Relaxed structures from a DFT study of interstitial Li at the Si core of the 90° Shockley partial in SiC (F-43m)

They can include metastable forms and reference structures, such as a clean host or a free molecule. Learned potentials proposed many of the starting structures, and made any amorphous part.

The defect in the dipole's cell (C288LiSi288, charge +1), relaxed in r2SCAN:
577
Lattice="15.0888 -15.1411 0.0158 16.9147 15.1411 -0.0209 0 0 12.3218" pbc="T T T"
C 12.054 -10.414 0.01
Si 13.835 -9.777 0.009
C 8.443 -7.88 0.017
C 13.824 -7.883 0.006
Si 15.608 -7.253 0.006
C 15.646 -5.363 0.005
C 20.928 -5.38 0.006
Si 22.701 -4.784 0.022
Si 6.599 -4.7 0.01
Si 17.433 -4.733 0.003
C 22.753 -2.9 0.023
C 27.844 -2.916 0.007
C 6.522 -2.802 0.002
C 17.54 -2.845 0.001
Si 2.871 -2.2 0.01
Si 14.038 -2.198 0.002
C 2.616 -0.308 0.031
C 14.297 -0.314 0.003
Si 0.803 0.321 0.004
C 16.28 2.212 -0.002
C 27.267 2.159 0.005
Si 18.083 2.843 -0.006
Si 29.041 2.831 -0.007
Si 12.834 2.902 -0.002
C 18.154 4.734 0
C 23.55 4.683 0.028
C 12.869 4.765 0.005
Si 25.351 5.331 0.004
Si 14.633 5.379 0.002
Si 19.951 5.354 0.004
C 9.341 7.244 -0.003
C 14.637 7.256 0.005
C 19.967 7.253 0.002
Si 11.107 7.855 0.019
Si 16.401 7.888 -0.001
Si 21.755 7.885 0.007
C 11.081 9.716 0.047
C 16.362 9.775 -0.005
C 21.73 9.789 -0.004
Si 12.827 10.356 0.005
Si 18.125 10.407 -0.008
C 18.029 12.298 -0.015
Si 14.468 12.908 -0.018
Si 10.951 0.5 0.123
Si 23.545 2.757 0.065
Si 24.523 -2.323 0.17
C 25.056 -0.499 0.606
Si 8.878 0.476 1.14
C 26.589 -0.493 1.316
C 9.409 -2.729 1.448
C 13.051 -12.935 1.546
C 14.738 -10.406 1.549
C 20.029 -10.355 1.531
Si 16.503 -9.769 1.547
C 11.131 -7.885 1.547
C 16.492 -7.884 1.545
C 21.777 -7.88 1.537
Si 12.93 -7.253 1.548
Si 23.549 -7.289 1.549
Si 18.26 -7.248 1.544
C 12.967 -5.352 1.547
C 18.293 -5.369 1.543
C 7.549 -5.295 1.547
Si 20.068 -4.751 1.545
Si 9.368 -4.663 1.508
Si 14.773 -4.729 1.546
C 20.15 -2.869 1.539
C 14.881 -2.837 1.548
Si 11.344 -2.153 1.526
Si 16.699 -2.204 1.539
C 22.172 -0.381 1.489
C 16.939 -0.318 1.526
Si 18.764 0.312 1.498
Si 30.169 0.312 1.511
C 3.246 2.231 1.534
C 13.651 2.221 1.541
C 18.962 2.2 1.528
C 8.465 2.324 1.46
Si 20.797 2.805 1.533
Si 4.933 2.939 1.518
Si 15.431 2.851 1.54
Si 10.218 2.953 1.524
C 15.497 4.737 1.542
C 20.847 4.71 1.542
C 26.244 4.668 1.539
C 10.221 4.797 1.538
Si 6.698 5.411 1.506
Si 11.995 5.385 1.544
Si 17.277 5.369 1.54
C 17.291 7.26 1.54
C 22.668 7.253 1.549
Si 13.75 7.875 1.546
Si 19.072 7.891 1.54
C 13.713 9.75 1.548
C 19.041 9.789 1.536
Si 15.462 10.395 1.536
Si 20.821 10.429 1.535
C 15.369 12.281 1.523
Si 17.106 12.929 1.523
C 16.886 14.821 1.518
Si 14.809 -12.294 1.55
Si 11.131 -9.803 1.552
Si 7.545 -7.233 1.559
C 23.542 -5.444 1.558
Si 25.292 -4.836 1.625
C 3.827 -2.807 1.556
Si 21.925 -2.271 1.553
Si 26.964 -2.328 1.554
Si 5.613 -2.151 1.57
C 11.761 -0.297 1.59
C 5.352 -0.242 1.612
Si 3.472 0.346 1.564
Si 13.51 0.329 1.561
Li 6.76 1.473 1.568
Si 26.268 2.728 1.552
Si 22.655 5.328 1.567
C 11.99 7.245 1.556
C 25.263 -2.994 1.715
C 24.384 2.108 1.656
Si 23.92 0.233 1.869
C 9.091 -0.271 2.892
Si 8.602 -2.106 3.023
C 29.276 -0.336 3.01
Si 21.342 0.269 3.018
Si 27.399 0.265 2.963
C 7.584 4.823 3.047
C 15.71 -12.927 3.09
Si 17.452 -12.283 3.098
C 12.05 -10.421 3.088
C 17.394 -10.401 3.088
Si 13.832 -9.781 3.088
Si 19.144 -9.752 3.086
C 8.443 -7.883 3.096
C 13.824 -7.887 3.086
C 19.132 -7.886 3.083
Si 15.607 -7.255 3.085
Si 20.895 -7.269 3.081
Si 10.237 -7.232 3.083
C 15.647 -5.366 3.084
C 20.904 -5.415 3.085
C 10.257 -5.301 3.07
Si 22.67 -4.843 3.092
Si 12.082 -4.705 3.086
Si 17.432 -4.734 3.083
Si 6.651 -4.643 3.095
C 22.676 -3.018 3.089
C 27.847 -2.902 3.102
C 12.166 -2.805 3.096
C 17.537 -2.848 3.08
C 6.644 -2.666 3.096
Si 2.863 -2.202 3.09
Si 14.028 -2.192 3.091
Si 19.327 -2.222 3.077
C 2.624 -0.307 3.088
C 14.3 -0.308 3.112
C 19.548 -0.335 3.056
Si 0.816 0.323 3.071
Si 10.874 0.35 3.095
Si 16.11 0.324 3.086
C 11.018 2.239 3.061
C 16.288 2.212 3.078
C 21.66 2.157 3.096
C 27.243 2.164 3.064
C 5.836 2.339 3.063
Si 18.09 2.841 3.073
Si 29.03 2.82 3.06
Si 12.798 2.857 3.076
Si 7.613 2.997 3.066
C 12.848 4.736 3.083
C 18.16 4.735 3.078
C 23.546 4.682 3.128
Si 25.352 5.327 3.086
Si 9.355 5.412 3.076
Si 14.622 5.364 3.082
Si 19.958 5.357 3.082
C 14.629 7.245 3.084
C 9.341 7.258 3.082
C 19.977 7.264 3.08
Si 11.111 7.852 3.102
Si 16.397 7.883 3.08
Si 21.771 7.902 3.085
C 11.091 9.702 3.129
C 16.359 9.77 3.076
C 21.762 9.829 3.076
Si 12.827 10.36 3.094
Si 18.122 10.405 3.074
C 18.024 12.296 3.064
Si 14.463 12.917 3.055
Si 23.533 2.757 3.185
Si 24.357 -2.347 3.267
Si 5.966 0.445 3.314
C 23.844 -0.513 3.731
Si 8.11 0.506 4.261
C 22.305 -0.502 4.404
C 26.732 -0.38 4.547
C 13.036 -12.938 4.622
Si 14.803 -12.3 4.629
C 14.734 -10.41 4.629
C 20.033 -10.367 4.628
Si 11.149 -9.781 4.629
Si 16.5 -9.772 4.629
C 11.14 -7.872 4.623
C 16.489 -7.887 4.626
C 21.778 -7.875 4.623
Si 18.257 -7.252 4.624
Si 23.549 -7.279 4.639
Si 7.544 -7.235 4.636
Si 12.935 -7.248 4.625
C 12.972 -5.352 4.621
C 18.288 -5.376 4.624
C 23.544 -5.427 4.645
C 7.55 -5.301 4.633
Si 20.061 -4.765 4.623
Si 9.365 -4.666 4.623
Si 14.777 -4.73 4.624
C 20.136 -2.892 4.621
C 3.8 -2.839 4.625
C 14.887 -2.841 4.624
C 9.402 -2.733 4.619
Si 21.907 -2.328 4.611
Si 26.959 -2.271 4.632
Si 5.568 -2.172 4.641
Si 16.701 -2.204 4.621
C 16.942 -0.319 4.621
Si 13.443 0.34 4.648
Si 18.745 0.315 4.603
Si 30.148 0.309 4.57
C 3.256 2.227 4.621
C 13.639 2.222 4.621
C 18.95 2.205 4.617
C 8.447 2.317 4.564
Si 15.427 2.847 4.617
Si 20.777 2.819 4.621
Si 26.338 2.807 4.637
Si 4.978 2.91 4.624
Si 10.208 2.905 4.604
C 15.494 4.735 4.621
C 20.84 4.72 4.627
C 26.279 4.712 4.621
C 10.217 4.768 4.61
Si 22.648 5.339 4.649
Si 6.697 5.413 4.603
Si 11.989 5.373 4.627
Si 17.276 5.365 4.619
C 11.988 7.236 4.638
C 17.289 7.255 4.619
C 22.664 7.259 4.63
Si 13.749 7.868 4.627
Si 19.069 7.883 4.62
C 13.715 9.742 4.627
C 19.034 9.777 4.614
Si 15.461 10.396 4.615
Si 20.81 10.414 4.614
C 15.367 12.286 4.601
Si 17.106 12.93 4.602
C 16.886 14.824 4.584
Si 25.301 -4.824 4.684
C 25.277 -2.974 4.739
Si 11.299 -2.156 4.651
C 5.129 -0.31 4.731
C 11.577 -0.27 4.695
Si 3.392 0.332 4.659
C 24.557 2.142 4.741
Si 24.987 0.259 4.954
C 7.824 -0.288 5.965
Si 21.515 0.26 6.048
Si 8.321 -2.145 6.095
C 19.636 -0.338 6.102
C 29.358 -0.339 6.125
Si 27.564 0.264 6.081
C 21.691 2.158 6.137
C 5.877 2.252 6.143
Si 7.589 2.937 6.113
C 7.58 4.791 6.13
Si 9.347 5.39 6.15
C 18.025 12.296 6.146
Si 14.468 12.907 6.143
C 15.707 -12.927 6.17
Si 17.454 -12.284 6.174
C 12.054 -10.414 6.171
C 17.395 -10.398 6.168
Si 13.835 -9.777 6.171
Si 19.146 -9.742 6.164
C 8.443 -7.882 6.177
C 13.824 -7.883 6.167
C 19.138 -7.871 6.163
Si 15.607 -7.253 6.167
Si 10.241 -7.242 6.164
Si 20.906 -7.25 6.163
C 15.646 -5.364 6.166
C 20.927 -5.38 6.167
C 10.272 -5.328 6.15
Si 22.7 -4.784 6.183
Si 6.601 -4.704 6.173
Si 12.092 -4.716 6.162
Si 17.433 -4.733 6.164
C 22.753 -2.9 6.184
C 27.844 -2.917 6.168
C 6.525 -2.811 6.17
C 12.196 -2.824 6.16
C 17.54 -2.845 6.162
Si 2.866 -2.201 6.174
Si 14.037 -2.198 6.163
Si 19.339 -2.22 6.153
C 2.6 -0.312 6.2
C 14.296 -0.314 6.164
Si 0.797 0.321 6.168
Si 16.097 0.323 6.152
Si 6.052 0.357 6.196
C 16.28 2.211 6.158
C 27.267 2.159 6.166
C 11.077 2.345 6.156
Si 18.083 2.843 6.155
Si 23.544 2.756 6.226
Si 29.041 2.83 6.154
Si 12.831 2.9 6.162
C 18.154 4.733 6.161
C 23.549 4.683 6.189
C 12.869 4.764 6.166
Si 25.351 5.33 6.165
Si 14.632 5.378 6.163
Si 19.951 5.353 6.165
C 9.34 7.242 6.158
C 14.636 7.255 6.166
C 19.966 7.252 6.163
Si 11.106 7.854 6.18
Si 16.4 7.887 6.16
Si 21.755 7.884 6.168
C 11.081 9.715 6.208
C 16.361 9.774 6.156
C 21.73 9.787 6.157
Si 12.827 10.356 6.166
Si 18.124 10.406 6.154
Si 24.523 -2.323 6.331
Si 10.92 0.5 6.299
C 25.056 -0.499 6.767
Si 8.82 0.504 7.326
C 26.589 -0.493 7.477
C 9.41 -2.734 7.609
C 22.172 -0.381 7.65
C 8.452 2.317 7.628
C 13.051 -12.935 7.707
Si 14.811 -12.294 7.711
C 14.738 -10.406 7.709
C 20.032 -10.369 7.691
Si 11.13 -9.804 7.712
Si 16.504 -9.77 7.708
C 11.13 -7.886 7.707
C 16.492 -7.885 7.706
C 21.776 -7.881 7.699
Si 12.93 -7.254 7.708
Si 18.261 -7.25 7.705
Si 23.547 -7.291 7.711
Si 7.545 -7.235 7.719
C 12.967 -5.352 7.708
C 18.293 -5.37 7.704
C 23.542 -5.445 7.72
C 7.551 -5.301 7.708
Si 20.067 -4.751 7.706
Si 9.368 -4.665 7.669
Si 14.773 -4.73 7.707
C 20.15 -2.868 7.7
C 3.821 -2.815 7.716
C 14.881 -2.837 7.708
Si 21.925 -2.271 7.714
Si 26.964 -2.329 7.715
Si 5.606 -2.153 7.729
Si 11.342 -2.153 7.686
Si 16.699 -2.204 7.7
C 11.759 -0.3 7.749
C 16.939 -0.318 7.687
Si 3.47 0.341 7.725
Si 13.506 0.328 7.719
Si 18.764 0.311 7.659
Si 30.166 0.312 7.672
C 3.26 2.227 7.694
C 13.652 2.219 7.701
C 18.962 2.199 7.689
Si 26.268 2.728 7.713
Si 20.797 2.804 7.694
Si 4.979 2.904 7.677
Si 10.206 2.949 7.686
Si 15.43 2.85 7.701
C 15.497 4.737 7.703
C 20.847 4.709 7.703
C 26.244 4.667 7.7
C 10.221 4.795 7.699
Si 22.655 5.327 7.728
Si 6.696 5.406 7.669
Si 11.992 5.383 7.705
Si 17.277 5.368 7.701
C 11.989 7.243 7.717
C 17.29 7.259 7.701
C 22.667 7.251 7.71
Si 13.748 7.873 7.707
Si 19.07 7.889 7.701
C 13.712 9.749 7.709
C 19.039 9.786 7.696
Si 15.46 10.394 7.697
Si 20.818 10.426 7.696
C 15.367 12.279 7.684
Si 17.103 12.928 7.684
C 16.877 14.82 7.68
Si 25.292 -4.837 7.786
C 5.331 -0.263 7.776
C 24.384 2.108 7.817
C 25.263 -2.995 7.876
Si 23.92 0.233 8.03
C 9.095 -0.278 9.053
Si 27.398 0.265 9.124
C 15.713 -12.927 9.25
C 12.05 -10.421 9.249
C 17.395 -10.403 9.248
Si 13.832 -9.781 9.248
Si 19.148 -9.76 9.241
C 13.824 -7.887 9.247
C 19.133 -7.89 9.244
Si 15.607 -7.255 9.246
Si 20.895 -7.27 9.24
Si 10.237 -7.233 9.245
C 15.647 -5.366 9.245
C 20.904 -5.415 9.245
C 10.258 -5.303 9.231
Si 12.082 -4.706 9.247
Si 17.432 -4.734 9.244
C 17.537 -2.848 9.241
C 6.646 -2.678 9.248
Si 2.858 -2.204 9.247
Si 19.327 -2.222 9.238
Si 8.603 -2.108 9.181
C 2.61 -0.311 9.243
C 19.548 -0.335 9.217
C 29.275 -0.336 9.172
Si 0.81 0.322 9.229
Si 10.871 0.347 9.249
Si 16.11 0.324 9.245
Si 21.342 0.269 9.179
C 11.02 2.237 9.218
C 16.288 2.212 9.238
C 27.242 2.164 9.225
C 5.825 2.348 9.229
Si 18.09 2.841 9.234
Si 29.03 2.82 9.221
Si 12.797 2.856 9.235
Si 7.58 2.952 9.168
C 12.848 4.735 9.244
C 18.16 4.735 9.239
C 7.58 4.803 9.203
Si 25.352 5.327 9.247
Si 9.345 5.403 9.233
Si 14.621 5.363 9.242
Si 19.957 5.357 9.243
C 14.629 7.244 9.245
C 9.339 7.253 9.243
C 19.976 7.263 9.24
Si 16.396 7.881 9.241
Si 21.771 7.901 9.245
C 16.357 9.769 9.237
C 21.761 9.826 9.236
Si 18.12 10.403 9.234
C 18.02 12.293 9.224
Si 14.462 12.916 9.216
Si 17.46 -12.285 9.252
C 8.443 -7.884 9.257
Si 22.67 -4.844 9.252
Si 6.652 -4.648 9.252
C 22.676 -3.019 9.25
C 27.846 -2.903 9.263
C 12.166 -2.806 9.256
Si 14.028 -2.192 9.251
C 14.301 -0.309 9.27
C 21.659 2.157 9.257
Si 23.533 2.757 9.346
C 23.546 4.682 9.289
Si 11.109 7.849 9.262
C 11.09 9.7 9.29
Si 12.826 10.359 9.255
Si 24.357 -2.347 9.428
Si 6.013 0.498 9.361
C 23.845 -0.513 9.893
Si 8.109 0.512 10.401
C 22.305 -0.502 10.565
C 26.732 -0.38 10.709
Si 30.148 0.309 10.731
C 8.447 2.321 10.698
Si 6.697 5.409 10.749
C 16.886 14.823 10.745
C 13.036 -12.938 10.783
Si 14.803 -12.3 10.787
C 14.734 -10.41 10.789
C 20.031 -10.367 10.794
Si 11.149 -9.781 10.79
Si 16.5 -9.772 10.787
C 11.14 -7.872 10.784
C 16.489 -7.887 10.787
C 21.778 -7.877 10.781
Si 18.257 -7.252 10.782
Si 23.548 -7.28 10.797
Si 7.544 -7.235 10.798
Si 12.935 -7.248 10.786
C 12.972 -5.352 10.783
C 18.288 -5.376 10.784
C 23.544 -5.428 10.805
C 7.549 -5.302 10.793
Si 20.061 -4.765 10.783
Si 25.301 -4.825 10.844
Si 9.366 -4.668 10.783
Si 14.777 -4.73 10.785
C 20.136 -2.892 10.782
C 3.799 -2.841 10.782
C 14.887 -2.841 10.785
C 9.404 -2.735 10.778
Si 21.907 -2.328 10.772
Si 26.958 -2.271 10.793
Si 5.567 -2.177 10.771
Si 11.301 -2.158 10.81
Si 16.701 -2.204 10.782
C 5.131 -0.314 10.792
C 11.585 -0.272 10.848
C 16.941 -0.319 10.782
Si 3.394 0.332 10.796
Si 13.449 0.34 10.804
Si 18.745 0.315 10.764
C 3.255 2.226 10.784
C 13.64 2.222 10.78
C 18.95 2.205 10.778
Si 15.429 2.847 10.777
Si 20.777 2.819 10.782
Si 26.338 2.807 10.798
Si 4.976 2.909 10.777
Si 10.206 2.905 10.753
C 15.494 4.735 10.782
C 20.84 4.72 10.788
C 26.279 4.712 10.783
C 10.218 4.768 10.769
Si 22.648 5.339 10.81
Si 11.988 5.373 10.786
Si 17.276 5.364 10.78
C 11.987 7.236 10.799
C 17.289 7.254 10.78
C 22.664 7.259 10.791
Si 13.749 7.868 10.787
Si 19.068 7.883 10.78
C 13.715 9.742 10.788
C 19.033 9.777 10.774
Si 15.461 10.396 10.776
Si 20.81 10.412 10.774
C 15.367 12.286 10.763
Si 17.106 12.93 10.762
C 25.277 -2.974 10.901
C 24.557 2.142 10.902
Si 24.987 0.26 11.115
C 7.821 -0.282 12.116
Si 6.01 0.282 12.246
Si 21.515 0.26 12.209
Si 27.565 0.264 12.242
Si 7.61 2.962 12.224
C 15.704 -12.927 12.33
Si 17.446 -12.282 12.328
C 17.394 -10.397 12.329
Si 19.142 -9.735 12.318
C 19.137 -7.867 12.324
Si 10.241 -7.241 12.325
Si 20.906 -7.25 12.322
C 10.272 -5.327 12.312
Si 12.092 -4.717 12.323
C 12.197 -2.823 12.322
Si 19.339 -2.22 12.314
Si 8.323 -2.148 12.25
C 19.636 -0.338 12.263
C 29.359 -0.339 12.287
Si 16.098 0.323 12.313
C 5.882 2.238 12.305
C 21.691 2.158 12.298
C 11.077 2.347 12.312
C 7.58 4.8 12.286
Si 9.352 5.395 12.307
